Calculated properties

compound & space group & method & ΔE_f [eV per atom] & observed \\
\hline
CsPtF3 & Pm-3m & r²SCAN & -1.83 & - \\
low-temperature Ni₃Sn₂ & - & r²SCAN & -0.21 & Ni3Sn2 (NiAs type, P63/mmc): formation enthalpy = -157 kJ/mol (298 K) \\
Li3BO3 & P-1 & r²SCAN & -2.39 & - \\
rhombohedral Gd1 K1 Te2 & R3̄m, rhombohedral & PBE & -1.42 & - \\